First-principles data

We ran DFT-PBEsol on Ga$_{3}$InAs$_{2}$Sb$_{2}$ in Pmm2 and found that its Debye temperature from elastic constants is 253.2 K.